Calculated properties

## LaB7C3N4 in #176
r2SCAN results
ρ_calc: 2.67 g/cm³
formation energy with respect to competing phases: 88 meV/atom
cohesion energy: 6.80 eV/atom

## AcPt2As2 in #62
r2SCAN results
ρ_calc: 11.87 g/cm³
formation energy with respect to competing phases: 45 meV/atom
cohesion energy: 5.16 eV/atom
D(E_F): 0.35 per eV per atom

## Ni2Pt9CuZn3Al in #123
r2SCAN results
ρ_calc: 15.96 g/cm³
formation energy with respect to competing phases: 34 meV/atom
cohesion energy: 4.97 eV/atom
D(E_F): 0.47 per eV per atom

## LuGe2 in #141
r2SCAN results
ρ_calc: 8.82 g/cm³
formation energy with respect to competing phases: 12 meV/atom
cohesion energy: 4.60 eV/atom
D(E_F): 0.39 per eV per atom